Task: estimate the DFT (PBEsol) result for LuNiGa2 (space group Cmcm, orthorhombic) (DFT-r2SCAN optimised structure, a0 < c0 < b0).
Answer: mean Fermi velocity vF 5.61 ×10⁵ m/s

Task: estimate the ωB97M-V//ωB97X-D3(BJ) result for the gas-phase dissociation PH2(SiMe3)⁺ → PH2 + SiMe3⁺ (remark: not checked against measurements).
Answer: ΔE of dissociation at 0 K 1.05 eV

Task: estimate the PBE0-D3(BJ)//ωB97X-D3(BJ) result for the gas-phase dissociation MoMe6 → MoMe5 + CH3 (remark: not checked against measurements).
Answer: energy required to break the bond at T = 0 K 0.84 eV

Q: What does PBE0-D3(BJ) give for the gas-phase reaction Ag(hfac) → Ag + hfac (hfac: hexafluoroacetylacetonato)?
A: The Ag-O bond length to the leaving ligand in the reactant is 2.201 Å, the total Wiberg-Mayer bond order to the leaving ligand is 0.43, the atoms-in-molecules (AIM) charge on the leaving ligand in the reactant is -0.75 e and the electronic dissociation energy to frozen fragments is 307 kJ/mol.

Task: estimate the r2SCAN meta-GGA result for Pca2₁ Hf0.5Zr0.5O2 with 18.8% Sc on cation sites, compensated by vacancies on 4.69% of O sites (zero stress, one Hf13Zr13Sc6O61 special quasirandom structure (SQS)) (remark: not checked against measurements; the polar phase is strongly distorted; a more distorted form of the stress-free polar phase is lower).
Answer: theoretical band gap (counting any defect levels) 4.19 eV

Q: What does HSE06 on r²SCAN+rVV10 geometries give for the 180° DW on (21-30) in wurtzite-type Al0.333Ga0.667N (IDB* with kinks 2.5 u.c. apart, migration step = shift of the existing kinks, one random sample, N = 216 sites) (remark: not checked against measurements)?
A: The domain wall energy is 350 mJ/m².

Task: estimate the r²SCAN + transition-state theory with r²SCAN vibrations result for the Al vacancy on Al-terminated L12 Al3Lu(110) (ideal cut, lowest-energy termination) (remark: this method missed its lab check on pure metals' adatoms; this ideal face wouldn't be stable in equilibrium).
Answer: base-10 logarithm of the defect diffusion coefficient (cm²/s) parallel to [001] at 300 °C -7.5, decimal logarithm of the thickness-weighted surface mass diffusivity δD in cm³/s at 100 °C, [001] direction, in the stoichiometric crystal -22.6, decimal logarithm of the thickness-weighted surface mass diffusivity δD in cm³/s at 300 °C, [001] direction, in the stoichiometric crystal -18.0 and decimal logarithm of the thickness-weighted surface mass diffusivity δD in cm³/s at 400 °C, [001] direction, in the stoichiometric crystal -16.8

Q: What does ωB97M-V/SMD//B3LYP-D4 with no outer waters give for [Hg(NH3)3(H2O)2]²⁺ in aqueous solution (trigonal-bipyramidal geometry, singlet state)?
A: The lowest Wiberg bond order from Hg to ammonia is 0.18, the highest Wiberg bond order from Hg to ammonia is 0.30 and the Hg–OH2 Wiberg bond index is 0.04.